tetragonal CuPd₃ (I4/mmm, tetragonal) by MACE-MPA-0 (machine-learned potential) => average volume per atom 14.7 Å^3/atom
tetragonal NiLa₂SiO₆ (P4/mmm, tetragonal) by DFT-PBEsol (remark: not the ground state) => average volume per atom 10.8 Å^3/atom
AuCuBrI (P3m1) by PBE+D3 => average volume per atom 25.4 Å^3/atom
rhombohedral BiSbSe₃ (R3m, rhombohedral) by PET-OMat-S+D3(BJ) (machine-learned potential) => average volume per atom 27.4 Å^3/atom